Computed values

rVV10 gives an ultrathin sheet of Hf3Zr2S9Te (space group Cm) (layer count 2) (remark: doubtful) a CBM depth below vacuum of 5.23 eV. DFT-PBEsol predicts that a neutral Hf monovacancy (VHf) (next to 2 S and 4 Se) in a sheet of HfSSe (supercell of 36 atoms) has a CBM depth below vacuum of 5.16 eV. DFT-HSE06 gives MgCd4O5(100) surface (space group I-4) (11.8 Å slab) a CBM depth below vacuum of 5.42 eV. r2SCAN+D3(BJ) predicts that an ultrathin sheet of Pt4S3Se5 (space group Cm) (1 ML) (remark: doubtful) has a CBM depth below vacuum of 4.19 eV. DFT-HSE06 predicts that thortveitite-type Sc2Ge2O7(110) surface (5.1 Å slab) has a CBM depth below vacuum of 2.71 eV. DFT-HSE06 gives Ag2SbS3(100) surface (space group Imm2) (9.2 Å slab) a CBM depth below vacuum of 4.23 eV. sX-LDA gives CdTe(110) surface (space group Pnma) (7.9 Å slab) a CBM depth below vacuum of 3.91 eV. Experimentally, CdTe (cubic, F-43m) has an electron affinity of 4.28 eV. r2SCAN+D3(BJ)-ATM+SOC gives La2GaN3(001) surface (space group C2/c) (11.9 Å slab) a CBM depth below vacuum of 2.06 eV. SCAN+rVV10 predicts that KGaSe2(001) surface (space group C2/c) (16.1 Å slab) has a CBM depth below vacuum of 2.73 eV. TASK predicts that Mg2CdSe3(010) surface (space group Cc) (12.7 Å slab) has a CBM depth below vacuum of 2.75 eV. BEEF-vdW gives a sheet of Hf2Pt2S3Se5 (remark: doubtful) a CBM depth below vacuum of 5.18 eV. DFT-r2SCAN gives a (100) film of InP (about 14 Å thick, with N for the outermost P) a CBM depth below vacuum of 4.54 eV.